At the r2SCAN, for its lowest face level, FeScGe (#189) shows a surface formation energy per unit area of 1.55 J/m² and a work function of 4.24 eV.